Computed values

We ran HSE on a-In-Ga-O (In:Ga = 2:1) containing an O_i defect (remark: a learned potential made the glass; not checked against measurements, and a related check on crystals missed) and found that its standard deviation over sites of the transition level (0/-2) is 0.21 eV and its standard deviation over sites of the transition level above valence band (0/-2) is 0.22 eV.

When H_i in a melt-quenched a-InGaZnO4 model, dT/dt = -270 K/ps during the quench is calculated with DD-PBE0 (remark: a learned potential made the glass; not checked against measurements), the standard deviation over sites of the transition level (+1/-1, counting only the hydride at -1) is 0.19 eV.

When substitutional N on the O site in amorphous In-Zn-O (In:Zn = 5:1) is calculated with r²SCAN (remark: a learned potential made the glass; not checked against measurements, and a related check on crystals missed; a single hole may be bound too weakly), the standard deviation over sites of the transition level (+1/0) is 0.35 eV, the standard deviation over sites of the transition level (0/-1) is 0.37 eV, the standard deviation over sites of the transition level above valence band (+1/0) is 0.42 eV and the standard deviation over sites of the transition level above valence band (0/-1) is 0.42 eV.

When a-InGaZnO (In:Ga:Zn = 3:1:1) with one O atom replaced by Cl is calculated with HISS (remark: a learned potential made the glass; not checked against measurements; some sites trap no further electrons; some of its traps are shallow in r2SCAN, and may ionise in a larger cell), the standard deviation over sites of the transition level (+1/-1) is 0.37 eV.

We ran r²SCAN on a-InGaZnO (In:Ga:Zn = 4:2:3) with one O atom replaced by F (remark: a learned potential made the glass; not checked against measurements; some of its traps are shallow in r2SCAN, and may ionise in a larger cell) and found that its standard deviation over sites of the transition level (+1/-1) is 0.18 eV.

When substitutional N on the O site in amorphous Ga-Zn-O (Ga:Zn = 1:5) is calculated with HISS (remark: a learned potential made the glass; not checked against measurements, and a related check on crystals missed), the standard deviation over sites of the transition level (+1/-1) is 0.38 eV and the standard deviation over sites of the transition level above valence band (+1/-1) is 0.40 eV.

We ran HISS on a-InGaZnO (In:Ga:Zn = 1:1:4) with one O atom replaced by N (remark: a learned potential made the glass; not checked against measurements, and a related check on crystals missed; a single hole may be bound too weakly) and found that its standard deviation over sites of the transition level (+1/0) is 0.47 eV, its standard deviation over sites of the transition level (0/-1) is 0.36 eV, its standard deviation over sites of the transition level above valence band (+1/0) is 0.45 eV and its standard deviation over sites of the transition level above valence band (0/-1) is 0.37 eV.

We ran DD-PBE0 on oxygen interstitial defect in amorphous In-Ga-Zn oxide of metal composition In:Ga:Zn = 1:1:2 (remark: a learned potential made the glass; not checked against measurements, and a related check on crystals missed) and found that its standard deviation over sites of the transition level (0/-2) is 0.24 eV and its standard deviation over sites of the transition level above valence band (0/-2) is 0.28 eV.

We ran DD-PBE0 on interstitial H in amorphous In-Ga oxide (In:Ga = 1:5) (remark: a learned potential made the glass; not checked against measurements; some of its traps are shallow in r2SCAN, and may ionise in a larger cell) and found that its standard deviation over sites of the transition level (+1/-1) is 0.22 eV and its standard deviation over sites of the transition level (+1/-1, after any downhill hop at each charge) is 0.25 eV.

We ran HSE06 (relaxed in HSE06) on oxygen interstitial defect in amorphous In-Ga-Zn oxide of metal composition In:Ga:Zn = 2:1:2 (remark: a learned potential made the glass; not checked against measurements, and a related check on crystals missed) and found that its standard deviation over sites of the transition level (0/-2) is 0.23 eV, its standard deviation over sites of the transition level (0/-1) is 0.29 eV, its standard deviation over sites of the transition level (-1/-2) is 0.24 eV, its standard deviation over sites of the transition level above valence band (0/-2) is 0.25 eV, its standard deviation over sites of the transition level above valence band (0/-1) is 0.30 eV and its standard deviation over sites of the transition level above valence band (-1/-2) is 0.27 eV.

When one H substituting for O in amorphous In2O3 is calculated with r²SCAN (remark: a learned potential made the glass; not checked against measurements; the RPA puts such levels lower in energy; only 7 of 21 sites gave a value; leaves out sites that trap nothing; some of its traps are shallow in r2SCAN, and may ionise in a larger cell), the standard deviation over sites of the transition level (+1/-1) is 0.12 eV and the standard deviation over sites of the transition level (+1/-1, after any downhill hop at each charge) is 0.20 eV.

When oxygen interstitial defect in amorphous In-Ga-Zn oxide of metal composition In:Ga:Zn = 10:1:1 is calculated with HISS (remark: a learned potential made the glass; not checked against measurements, and a related check on crystals missed), the standard deviation over sites of the transition level (0/-2) is 0.17 eV and the standard deviation over sites of the transition level above valence band (0/-2) is 0.16 eV.

When interstitial H in amorphous In-Ga-Zn oxide (In:Ga:Zn = 1:4:1) is calculated with HSE06 (relaxed in HSE06) (remark: a learned potential made the glass; not checked against measurements; the RPA puts such levels lower in energy), the standard deviation over sites of the transition level (+1/-1, counting only the hydride at -1) is 0.26 eV.

We ran HSE06 (relaxed in HSE06) on F on O's site in amorphous In-Ga-Zn oxide (In:Ga:Zn = 2:2:1) (remark: a learned potential made the glass; not checked against measurements; some sites trap no further electrons; some of its traps are shallow in r2SCAN, and may ionise in a larger cell) and found that its standard deviation over sites of the transition level (+1/-1) is 0.26 eV.

We ran r²SCAN on an O vacancy holding one H in amorphous In-Ga-Zn oxide (In:Ga:Zn = 1:3:6) (remark: a learned potential made the glass; not checked against measurements; the RPA puts such levels lower in energy; some of its traps are shallow in r2SCAN, and may ionise in a larger cell) and found that its standard deviation over sites of the transition level (+1/-1) is 0.19 eV and its standard deviation over sites of the transition level (+1/-1, after any downhill hop at each charge) is 0.16 eV.

We ran r²SCAN on a-InGaZnO (In:Ga:Zn = 2:3:1) with one O atom replaced by N (remark: a learned potential made the glass; not checked against measurements, and a related check on crystals missed; a single hole may be bound too weakly) and found that its standard deviation over sites of the transition level (+1/0) is 0.47 eV, its standard deviation over sites of the transition level (0/-1) is 0.21 eV, its standard deviation over sites of the transition level above valence band (+1/0) is 0.42 eV and its standard deviation over sites of the transition level above valence band (0/-1) is 0.29 eV.